Calculated properties

Al1 Ga2 Li3 S6 (Cm) | SevenNet-l3i5 (machine-learned potential) | mean atomic volume: 18 Å3/atom
Ag1 Pd1 Sr2 (P4/mmm) | r2SCAN | mean atomic volume: 27 Å3/atom
Al2In2SbTe3 (Imm2) | PET-MAD-S 1.6 (machine-learned potential) | mean atomic volume: 27 Å3/atom
Cu3 Nb1 O8 Ta1 (P1) | PBEsol (remark: not the ground state) | mean atomic volume: 11 Å3/atom
C1 Ca4 Fe4 N3 P4 (I4mm) | HSE06 | mean atomic volume: 13 Å3/atom
As4 La1 Sc3 Te4 (Pm) | MACE-MPA-0 (machine-learned potential) | mean atomic volume: 24 Å3/atom
CaLa2HfO6 (P21/c) | SevenNet-l3i5 (machine-learned potential) | mean atomic volume: 15 Å3/atom
Mo1 Ta4 V1 (I4/mmm) | HSE06 | mean atomic volume: 17 Å3/atom
Co1 Gd1 Pb3 (Fmm2) | PBEsol | mean atomic volume: 25 Å3/atom
Ge2 Sn3 (Imm2) | r2SCAN | mean atomic volume: 30 Å3/atom
Sc5RhPd4 (P4/mmm) | r2SCAN | mean atomic volume: 18 Å3/atom
Pd5 Sn1 Te2 (I4/mmm) | r²SCAN+D3(BJ)-ATM+SOC | mean atomic volume: 20 Å3/atom
Nb1 O10 V3 (Pm) | r²SCAN+rVV10 | mean atomic volume: 13 Å3/atom
Mg4SnGe3N8 (P1) | PBEsol | mean atomic volume: 12 Å3/atom
Ge3 Y1 (Cmcm) | PET-OMat-S (machine-learned potential) | mean atomic volume: 21 Å3/atom
Hf3TiS3Se5 (Pm) | PET-MAD-S 1.6+D3(BJ) (machine-learned potential) | mean atomic volume: 23 Å3/atom